Calculated properties

Compound	Case	Method	Remark	0 K thermochemical limit for the reaction [eV]
HfF3⁻ + F dissociation channel of electron attachment to an isolated HfF4 molecule	-	B2GP-PLYP-D3(BJ)//ωB97X-D3(BJ)	not checked against measurements	5.69
formation of the SH⁺ fragment ion via e⁻ + Ge(SH) → Ge + SH⁺ + 2e⁻ in the gas phase	-	ωB97M-V//ωB97X-D3(BJ)	not checked against measurements; an atom's spin-orbit lowering may be too small	13.69
gas-phase dissociative electron attachment e⁻ + MoO(Me-amd) → MoO⁻ + Me-amd	Me-amd: N,N'-dimethylacetamidinato	CCSD(T)//ωB97X-D3(BJ)	not checked against measurements; some of this molecule's thresholds have a large triples correction; a ground state's spin is unsure	3.46
NH2⁻ formation from Sc(NH2)2 by gas-phase DEA with loss of neutral Sc(NH2)	-	r²SCAN-D4//ωB97X-D3(BJ)	not checked against measurements	3.38